Task: estimate the DFT-r2SCAN result for Sc2IrCo (Fm-3m).
Answer: lattice parameter a 6.372 Å, ρ 8.757 g/cm^3, average nearest-neighbor distance 2.759 Å and shortest interatomic distance 2.759 Å

Task: estimate the DFT-r2SCAN result for Zr-site Ti (Ti_Zr) in BRh3Zr (No. 221) (Ti doping level: 12.5%).
Answer: lattice parameter a 4.102 Å, average of the 12 shortest interatomic distances from the doping site 2.860 Å and volumetric strain based on volume per atom -0.599 %

Task: estimate the MS-PBEl result for a (110)-oriented surface of HgYb (No. 221) (d_slab = 15.6 Å) (remark: doubtful).
Answer: N(E) within ~0.2 eV of E_F 0.609 states/eV per atom

Task: estimate the r2SCAN+rVV10 result for a (11-20)-oriented surface of F6LiRbRu (No. 149) (d_slab = 7.9 Å) (remark: doubtful: it includes the strain energy of another functional's geometry).
Answer: surface energy 0.84 J/m2

Q: What does DFT-HSE06 give for Ga5Sb3Se3 (No. 25)?
A: The bulk modulus K is 37 GPa.

Task: estimate the rev-vdW-DF2 result for Si-site Bi (Bi_Si) (site 5 of 6) in Si8Ti3V (No. 5) (substitution level 1/24) (remark: doubtful: it includes the strain energy of another functional's geometry).
Answer: ΔE_sub 3.31 eV

Task: estimate the OFR2 result for ScV2 (No. 139).
Answer: N(E) within ~0.2 eV of E_F 0.906 states/eV per atom and Fermi velocity averaged over the Fermi surface 2.845 10⁵ m/s

Q: What does SevenNet-l3i5 (machine-learned potential) give for the (100) surface of Ag2InBS4 (I-4) (8.3 Å film)?
A: The surface energy is 0.47 J/m2.

Task: estimate the PBEsol+DMFT result for In2LaPd (No. 63).
Answer: largest screened d-shell local moment in the paramagnetic phase 0.011 Bohr magnetons, maximum equal-time d-shell moment 0.725 Bohr magnetons and quasiparticle mass enhancement 1.003

Q: What does DFT-PBEsol give for Zr substituting for Ti in TiTaGe (P31m) (1 in 9)?
A: The ΔE_sub is 0.64 eV.

Task: estimate the SevenNet-l3i5 (machine-learned potential) result for Nb3O14SbSr4 (No. 8).
Answer: atomic volume 14.5 Å³ per atom

Q: What does HLE17 give for FeNi6 (R-3)?
A: The magnetic moment is 0.89 Bohr magnetons per atom.

Q: What does DFT-PBEsol give for a (110)-oriented surface of HfMn3Ta2 (No. 123) (d_slab = 4.3 Å)?
A: The surface energy is 2.72 J/m2.

Q: What does DFT-r2SCAN give for a neutral F vacancy (next to 1 V) in Na2NiVF7 (Imma) (44-atom cell) (remark: not the ground state)?
A: The total spin magnetic moment of the cell is 17 Bohr magnetons and the largest local spin magnetic moment μ_spin is 2.114 Bohr magnetons.

Task: estimate the optPBE-vdW result for a (110)-oriented surface of CoIr2Ru (No. 123) (d_slab = 5.7 Å).
Answer: workfunction 5.36 eV

Q: What does PBEsol+D3(BJ) give for a (110)-oriented surface of CdGeN2 (No. 122) (d_slab = 8.6 Å)?
A: The E_vac − E_VBM is 5.53 eV.